Calculated properties

| Crystal | Case | Functional | Remark | Result |
|---|---|---|---|---|
| F⁻ production by DEA to gas-phase InF₂(OH) with InF(OH) as the neutral fragment | - | PBE0-D3(BJ)//ωB97X-D3(BJ) | not checked against measurements | minimum energy thermochemically required for the reaction at 0 K 1.06 eV |
| Dy-doped polar orthorhombic Hf₀.₅Zr₀.₅O₂ (Pca2₁) with Dy on 12.5% of cation sites and charge-compensating vacancies on 3.12% of O sites | at zero stress, single quasirandom Hf₁₄Zr₁₄Dy₄O₆₂ supercell without domain walls, tensor axes: 1 long axis, 3 along P (P = 0 in fluorite) | PBEsol | not checked against measurements | stiffness coefficient C44 69 GPa; stiffness coefficient C55 57 GPa; stiffness coefficient C66 94 GPa |